Simulation summary

Compound; Space group; Case; Method; Remark; Ionization potential [eV]
BiYSSe2; R3m, no. 160; atomically thin sheet, 2 layers; LDA; doubtful; 4.6
hexagonal Na3Bi; P63/mmc; (0001) surface, 19.2 Å film; LDA; -; 3.0
Zn2CdS3(100) surface; I-4m2, no. 119; 7.9 Å film; PBE; -; 6.0
CrBr3; -; atomically thin sheet; HSE06; -; 7.4